formula	symmetry	method	remark	energy of mixing from Cd2SSe and Zn2SSe in the Cm structure [meV/atom]
monoclinic ordered Zn₀.₅Cd₀.₅S₀.₅Se₀.₅	Cm	optB86b-vdW	doubtful: it includes the strain energy of another functional's geometry	9.456